{"formula": "gas-phase dissociative ionization e⁻ + SiPhF2 → SiPhF + F⁺ + 2 e⁻", "xc": "r²SCAN-D4//ωB97X-D3(BJ)", "remark": "not checked against measurements", "thermochemical threshold energy at 0 K [eV]": 22.84}
{"formula": "LiPtGa₂", "sg": "Fm3̄m", "case": "crystal structure from r2SCAN", "xc": "DFT-r2SCAN", "ballistic conductance per area (across the (001) plane) [×10¹⁵ S/m²]": 0.683, "ballistic conductance per area (across the (110) plane) [×10¹⁵ S/m²]": 0.669, "ballistic conductance per area (across the (111) plane) [×10¹⁵ S/m²]": 0.697}
{"formula": "β-trisilicon tetranitride", "case": "V_{N}–Si_{N} complex, on N bonded to 3 Si at 1.73 Å on average and N bonded to 3 Si at 1.74 Å on average, magnetization 1 μB per cell at charge +3 and 0 μB per cell at charge +2", "xc": "DD-r²SCAN + one-dimensional multiphonon theory with HSE06 coupling", "remark": "the pair isn't bound at some charges; the repulsion is overstated; such values missed their lab check badly, and real capture can be far faster", "direct multiphonon capture cross-section at 300 K (hole capture at charge +2) [cm²]": 5.4e-22}
{"formula": "the aqueous equilibrium [Bi(H2O)8]³⁺ + C3H3N2⁻ ⇌ [Bi(C3H4N2)(OH)(H2O)5]²⁺ + 2 H2O", "case": "ligand, in any protonation state: imidazole", "xc": "ωB97M-V/SMD//B3LYP-D4 with 12 explicit outer waters", "remark": "this method missed its lab check; the method's mean absolute error on like measurements is 1.8 log units", "log10 of the binding constant at 25 °C": 16.9, "standard Gibbs energy of reaction at 25 °C [kJ/mol]": -96.3}